- Zn₈N₄HF₃ (space group C222, no. 21): PET-MAD-S 1.6 (machine-learned potential) (remark: doubtful: the cell and its end members may not have kept one structure) ΔH_mix relative to Zn₂NF (I41/amd) and Zn₂NH (I41/amd) -7.991 meV per atom
- Zn8N4H3F (space group C222): DFT (PBEsol) (remark: doubtful: it relaxed to a cell whose proportions differ from the given one's by over 8%) ΔH_mix relative to Zn₂NF (I41/amd) and Zn₂NH (I41/amd) -8.757 meV per atom